First-principles data

CaGa2Te4 (Cccm) by r2SCAN+rVV10 → formation energy -0.8 eV per atom
orthorhombic IrSn2Sb (Cmce, no. 64) by DFT (r2SCAN) → formation energy -0.1 eV per atom
Sm2(O2)(SeO3)2·2H2O (P21/c) by r2SCAN+rVV10 → formation energy -1.7 eV per atom
trigonal BaRu(SO4)2 (P-3, no. 147) by hybrid DFT (HSE06) → formation energy -1.7 eV per atom
tetragonal Sr2BeSb2 (I-42d, no. 122) by r2SCAN+rVV10 → formation energy -0.9 eV per atom
monoclinic NaGdGe30Te24Se8 (Cm, no. 8) by r2SCAN+rVV10 → formation energy -0.2 eV per atom
triclinic Cs8As2Se7 (P-1, no. 2) by r2SCAN+rVV10 → formation energy -1.1 eV per atom
tetragonal W9FeAl (P4/nmm, no. 129) by DFT (r2SCAN) → formation energy 0.0 eV per atom
hexagonal Ga2Nb3O8 (P6_3mc, no. 186) by DFT (r2SCAN) → formation energy -2.4 eV per atom
tetragonal BaIr2Ga4Ge (I4/mcm, no. 140) by DFT (r2SCAN) → formation energy -0.2 eV per atom
monoclinic TlSbO4 (P2_1/c, no. 14) by DFT (r2SCAN) → formation energy -1.2 eV per atom
monoclinic GaAs3O9 (Cc, no. 9) by DFT (r2SCAN) → formation energy -1.4 eV per atom
rhombohedral KSiB3 (R-3m, no. 166) by r2SCAN+rVV10 → formation energy -0.1 eV per atom
monoclinic BaFe7Sc15InS32 (Cm, no. 8) by DFT (r2SCAN) → formation energy -1.7 eV per atom
tetragonal K2SrNi4Ge4 (I4/mmm, no. 139) by DFT (r2SCAN) → formation energy -0.3 eV per atom
tetragonal Sc10Zr10Ru15Ag9Si (I4, no. 79) by DFT (r2SCAN) → formation energy -0.6 eV per atom